Calculated properties

r2SCAN on HSE06 geometries predicts that the Y_Al-Be_Al complex in wurtzite AlN (charge 0, spin 1/2, about C1 symmetry, nucleus: N with 4 Al at 1.85 to 1.90 Å, 2.83 Å from the atom with the most spin) (remark: in a test radical the isotropic part was over 25% off the all-electron value) has a ¹⁴N isotropic hyperfine coupling constant of 1.45 MHz and a ¹⁴N dipolar HFCC A_dip (A∥ = A_iso + 2A_dip) of 1.71 MHz.
DD-PBE0 on HSE06 geometries predicts that the Mg_Ga-Ca_Ga complex in wurtzite GaN (charge -1, spin 1/2, about Cs symmetry, nucleus: N with 2 Ga at 1.93 Å, 1 Mg at 2.09 Å and 1 Ca at 2.23 Å, with the most spin) has a ¹⁴N isotropic hyperfine coupling constant of 22.9 MHz, a ¹⁴N dipolar HFCC A_dip (A∥ = A_iso + 2A_dip) of 36.0 MHz, a ¹⁴N quadrupole coupling constant e²qQ/h of 4.54 MHz and a Voronoi spin population of the atom of 0.771 electrons.
DD-PBE0 on HSE06 geometries gives the O_N-C_N complex in h-BN (at the measured lattice, charge +1, spin 1/2, about Cs symmetry, nucleus: N with 3 B at 1.42 to 1.46 Å, 2.52 Å from the atom with the most spin) a ¹⁴N isotropic hyperfine coupling constant of 0.89 MHz, a ¹⁴N dipolar HFCC A_dip (A∥ = A_iso + 2A_dip) of 1.47 MHz, a ¹⁴N quadrupole coupling constant e²qQ/h of -0.54 MHz and a Voronoi spin population of the atom of 0.027 electrons.
HSE06 hybrid DFT predicts that the Sn_Ga-N_As complex in zinc-blende GaAs (F-43m) (charge 0, spin 1/2, about C3v symmetry, nucleus: N with 3 Ga at 2.03 Å and 1 Sn at 2.37 Å, part of the defect and with the most spin) has a ¹⁴N isotropic hyperfine coupling constant of 121 MHz, a ¹⁴N dipolar HFCC A_dip (A∥ = A_iso + 2A_dip) of 8.22 MHz, a ¹⁴N quadrupole coupling constant e²qQ/h of -0.46 MHz, an electric field gradient asymmetry parameter of 0.00, a Voronoi spin population of the atom of 0.206 electrons and a l = 0 projected spin population in the atom's PAW sphere of 0.039 electrons.
r2SCAN on HSE06 geometries gives Pd_Si in β-Si3N4 (charge +1, spin 1/2, about Cs symmetry, nucleus: N with 2 Si at 1.75 Å and 1 Pd at 1.98 Å, 1.98 Å from the atom with the most spin) (remark: in a test radical the isotropic part was over 25% off the all-electron value) a ¹⁴N isotropic hyperfine coupling constant of 7.22 MHz and a ¹⁴N dipolar HFCC A_dip (A∥ = A_iso + 2A_dip) of 8.67 MHz.
PBEsol on HSE06 geometries gives the N_i-Ti_Hf complex in monoclinic HfO2 (charge +2, spin 1/2, about C1 symmetry, nucleus: N with 2 O at 1.35 to 1.36 Å, 3 Hf at 2.43 to 2.93 Å and 1 Ti at 2.59 Å, part of the defect and with the most spin) a ¹⁴N isotropic hyperfine coupling constant of 26.6 MHz, a ¹⁴N dipolar HFCC A_dip (A∥ = A_iso + 2A_dip) of 37.5 MHz, a ¹⁴N quadrupole coupling constant e²qQ/h of 4.97 MHz and a Voronoi spin population of the atom of 0.607 electrons.
DD-PBE0 on HSE06 geometries predicts that the N_O-N_O complex in bixbyite In2O3 (charge +2, spin 1, about C2 symmetry, nucleus: N with 1 N at 1.29 Å and 3 In at 2.25 to 2.47 Å, part of the defect and with the most spin, mean of 2 alike) has a ¹⁴N isotropic hyperfine coupling constant of 11.2 MHz, a ¹⁴N dipolar HFCC A_dip (A∥ = A_iso + 2A_dip) of -11.1 MHz, a ¹⁴N quadrupole coupling constant e²qQ/h of 0.79 MHz and a Voronoi spin population of the atom of 0.833 electrons.
HSE06 hybrid DFT predicts that the P_Si-F_O complex in Si2N2O (Cmc2_1) (charge +1, spin 1/2, about C1 symmetry, nucleus: N with 1 P at 1.65 Å and 2 Si at 1.77 to 1.78 Å, 1.65 Å from the atom with the most spin) has a ¹⁴N isotropic hyperfine coupling constant of 16.8 MHz, a ¹⁴N dipolar HFCC A_dip (A∥ = A_iso + 2A_dip) of 7.63 MHz, a ¹⁴N quadrupole coupling constant e²qQ/h of -2.74 MHz, an electric field gradient asymmetry parameter of 0.70, a Voronoi spin population of the atom of 0.134 electrons and a l = 0 projected spin population in the atom's PAW sphere of 0.007 electrons.
PBEsol on HSE06 geometries gives the N_O-N_O complex in monoclinic ZrO2 (charge +1, spin 1/2, on the O site with 3 Zr at a mean 2.09 Å and the O site with 3 Zr at a mean 2.09 Å, about C1 symmetry, nucleus: N with 1 N at 1.35 Å and 3 Zr at 2.21 to 2.22 Å, part of the defect, 1.35 Å from the atom with the most spin) a ¹⁴N isotropic hyperfine coupling constant of 1.90 MHz, a ¹⁴N dipolar HFCC A_dip (A∥ = A_iso + 2A_dip) of 13.0 MHz and a Voronoi spin population of the atom of 0.260 electrons.